Calculated properties

crystal & symmetry & theory & remark & transverse speed of sound in a polycrystal [km/s] & elastic Debye temperature [K] \\
\hline
Ga2GeMgN4 & Pmm2 & HISS & - & 4.471 & 658.1 \\
CdTe3Zn2 & Cc & GGA-PBEsol & - & 1.861 & 199.9 \\
Al4As8Ga3In & R3m & r²SCAN & - & 3.071 & 354.4 \\
Ag2CdS3SeSn & Pm & PET-OMAD-S (machine-learned potential) & - & 1.411 & 163.3 \\
Ag2Au2BaMg4Sr & Amm2 & MACE-MPA-0 (machine-learned potential) & - & 1.638 & 185.0 \\
AsMgPSi & I212121 & GGA-PBEsol & - & 3.129 & 372.3 \\
BaSrWAlO6 & F-43m & PET-MAD-S 1.6 (machine-learned potential) & - & 3.768 & 544.3 \\
AsAuKNa & Ama2 & HSEsol+SOC & - & 1.163 & 132.5 \\
Co2Ir2Ni & Cm & PET-OMat-S (machine-learned potential) & - & 2.852 & 407.9 \\
La4NiPt3Bi4 & P-43m & GGA-PBEsol & - & 1.857 & 207.9 \\
Ge2Ru6SnZr3 & Immm & PET-OMat-S (machine-learned potential) & - & 3.143 & 414.4 \\
Ge2S2Se & Cc & GGA-PBEsol & - & 1.293 & 137.9 \\
GeMg2O6Si & C2/m & GGA-PBEsol & - & 4.501 & 727.7 \\
Ca2N3Nb & C2/c & GGA-PBEsol & - & 3.631 & 490.0 \\
Ba2Si6Sr & R-3 & PET-OMAD-S (machine-learned potential) & - & 2.822 & 323.1 \\
Cu3Nb2Ni3Ru3Ta & P-1 & SevenNet-0 (machine-learned potential) & doubtful: it relaxed to a cell whose proportions differ from the given one's by over 8% & 1.590 & 224.1 \\
BiLiSr & P63/mmc & SOGGA11 & - & 2.093 & 220.0 \\
Nb2Ni3Pt6Sc & C2/m & SevenNet-l3i5 (machine-learned potential) & - & 1.948 & 265.3 \\
Ag3Pd5Ni2 & Pm & SevenNet-0 (machine-learned potential) & - & 1.842 & 249.4 \\
Al5GaSb6 & C222 & r²SCAN & - & 2.724 & 291.8 \\
magnesium tungsten oxide & Cmcm & optPBE-vdW & - & 2.744 & 378.7 \\
AsNiSe & Pmn21 & GGA-PBEsol & - & 2.735 & 356.6 \\
CoF6Tl & R-3 & GGA-PBEsol & - & 1.845 & 252.3 \\
Ni6SnPb & Cmmm & PET-OMat-S (machine-learned potential) & - & 2.114 & 298.9 \\